Calculated properties

## PbTlBr₃ (R3̄c)
PET-OMAD-S (machine-learned potential) results
E_f: -0.9 eV/atom

## CdIn7 (Fm-3m)
r2SCAN results
E_f: 0.0 eV/atom

## Ni₃CoNb₄Ge₄ (I4̄2m)
r2SCAN results
E_f: -0.5 eV/atom

## Sn₂Al₆Mn (P6̄2m)
HSE06 results
remark: doubtful
E_f: 0.1 eV/atom

## Sc₂CS (P4̄m2)
r2SCAN results
E_f: -1.2 eV/atom

## NbVO5 (P4/nmm)
PBEsol results
E_f: -2.5 eV/atom

## HgAg₂SiSeTe₃ (Cm)
HSE06 results
E_f: -0.2 eV/atom

## HoNaO₂ (R3̄m)
SevenNet-0 (machine-learned potential) results
E_f: -2.9 eV/atom

## Sn₂Ir₂Mg (P3̄m1)
AM05 results
E_f: -0.3 eV/atom

## Ga₃InSbAs₃ (P3m1)
PET-OMat-S (machine-learned potential) results
E_f: -0.2 eV/atom

## Cr₂ZrSe₈ (P3̄m1)
r2SCAN+D3(BJ) results
E_f: -0.3 eV/atom

## PtCu₃RuTa (Cm), Cm order with 33% unlike pairs
HSE06 results
remark: doubtful: it includes the strain energy of another functional's geometry
E_f: 0.0 eV/atom

## W₃NbS₄Se₄ (Imm2)
rVV10 results
E_f: -0.7 eV/atom

## In₂MgSeSTe₂ (Pc)
HSE06 results
E_f: -0.7 eV/atom

## Pd₅Ir₃ (Cmmm)
vdW-DF2 results
E_f: 0.1 eV/atom

## Rh₆MnTa (P4/mmm)
r2SCAN results
remark: doubtful
E_f: -0.4 eV/atom

## ZnLi₂SiO₄ (C2/m)
r2SCAN results
E_f: -2.3 eV/atom

## OsBi6O12 (R-3)
LDA results
remark: doubtful: it includes the strain energy of another functional's geometry
E_f: -1.5 eV/atom

## CrTiWC₃ (P6̄m2), P-6m2 order with 0% unlike pairs
HSE06 results
remark: doubtful: it includes the strain energy of another functional's geometry
E_f: 0.1 eV/atom

## WTa₄Se₁₀ (R3m)
rVV10 results
E_f: -0.7 eV/atom

## BaRbCl₃ (P4/mbm)
r2SCAN results
E_f: -2.6 eV/atom

## ZrTaHf (Imma)
RPA@r2SCAN results
remark: doubtful: it includes the strain energy of another functional's geometry
E_f: 0.3 eV/atom

## W₃NbSe₆Te₂ (P6̄m2)
rev-vdW-DF2 results
E_f: -0.5 eV/atom

## InCr (P4/nmm)
r2SCAN results
remark: not the ground state; doubtful
E_f: 0.4 eV/atom

## GaAl₂Co₄Mn (Pmmm)
r2SCAN results
remark: doubtful
E_f: -0.4 eV/atom

## GaNbO4 (P1), P1 order with 65% unlike pairs
PBEsol results
remark: doubtful: it relaxed to a cell whose proportions differ from the given one's by over 8%
E_f: -2.4 eV/atom

## Zn₅SeTe₄ (I4̄m2)
r2SCAN results
E_f: -0.6 eV/atom

## C₁₆H₁₆N₂O₄ (P1̄)
rVV10 results
E_f: -0.3 eV/atom

## CdB₂O₄ (Cccm)
r2SCAN results
E_f: -2.1 eV/atom

## Sn₂NaYS₄ (P2/m)
SCAN+rVV10 results
E_f: -1.2 eV/atom

## Ge₂SSe₃ (P1̄)
r2SCAN+D3(BJ) results
E_f: -0.2 eV/atom

## Co₃RuGeSi₃ (R3)
AM05 results
remark: doubtful: it includes the strain energy of another functional's geometry
E_f: -0.6 eV/atom